Computed values

When cesium rubidium cadmium fluoride (CsRb2CdF5) (space group #71) is calculated with HSE06 hybrid DFT, the theoretical E_g is 6.3 eV. When neutral Zn on the Al site (Zn_{Al}) (13-fold site) in intermetallic FeZn2Al6 (space group #189) (27 atoms/cell) is calculated with r2SCAN meta-GGA, the electronic density of states near the Fermi level (within about 0.4 eV) is 0.390 states/eV per atom. We ran HSE06 hybrid DFT on wurtzite BiIn and found that its electronic density of states near the Fermi level (within about 0.2 eV) is 0.026 states/eV per atom. When a Se-for-Si substitution (Se_{Si}) in orthorhombic BeSiN2 (substitution level 1/8) is calculated with HSE06 hybrid DFT, the theoretical widest DOS gap near the Fermi level E_F is 4.064 eV and the theoretical occupied-unoccupied gap is 4.064 eV. When a (11-20) slab of tantalum niobium tungsten carbide (Ta2NbWC4) (space group #160) (4.7 Å thick film) is calculated with DFT (PBEsol), the surface energy γ is 3.4 J/m². We ran r²SCAN+SOC on the (1 0 0) intermetallic RuSn2 surface (space group #140) (6.4 Å thick film) and found that its electronic density of states near the Fermi level (within about 0.2 eV) is 0.317 states/eV per atom. We ran OFR2 on Ag2In (space group Cmcm) and found that its theoretical E_g is 0.0 eV. We ran DFT (PBEsol) on Pb2Cd2P3Sb (space group #5) and found that its average volume per atom is 28 Å^3/atom. We ran DFT-LDA on Cu substituting for Co (site 2 of 2) in Co3NiAl4 (space group P4/mmm) (1 in 12) (remark: doubtful) and found that its total magnetization of the cell is 0.002 μ_B. When a Bi-for-Ti substitution (Bi_{Ti}) in titanium aluminum carbide (Ti3AlC) (space group #166) (substitution level 1/21) is calculated with r2SCAN meta-GGA, the electronic density of states near the Fermi level (within about 0.4 eV) is 0.729 states/eV per atom. When a neutral missing Al atom (V_{Al}) in a sheet of cobalt aluminum chloride (CoAlCl6) (32 atoms/cell) is calculated with HSE06 hybrid DFT (remark: doubtful: the cells may be in different spin or electronic states, so their differences needn't come from the stated change), the valence band maximum below the vacuum level is 8.1 eV. We ran DFT (PBEsol) on a neutral Sr vacancy (5-fold site) in Sr3OsO6 (space group P-1) (30-atom cell) (remark: doubtful: the cell, or its vacuum, may be too small for this result) and found that its electronic density of states near the Fermi level (within about 0.4 eV) is 0.482 states/eV per atom.